First-principles data

[GGA-PBE] fcc Cu(110), 7.6 Å thick film: surface energy = 1.93 J/m²; vs measured: Cu (Fm-3m): mean surface energy = 1.725 J/m²
[HSE06@PBE] monoclinic AuGaO3(010) [No. 9], 18.8 Å thick film: calculated band gap = 2.73 eV
[PBE+D3(BJ)] hexagonal InS [No. 194], Pb_In, 1/16 substitution (remark: doubtful: the moment doesn't fit the electron count, so bands are partly filled on this k-mesh): net spin moment of the cell = 0.556 μB, largest spin moment on one atom = 0.059 μB
[PET-OMat-S (machine-learned potential)] RbMnSb [P4/nmm], Zn substituting for Mn, under -1.5% of biaxial strain in the (001) plane (on the ordered crystal's own axes), 1 in 8: substitution energy = -0.80 eV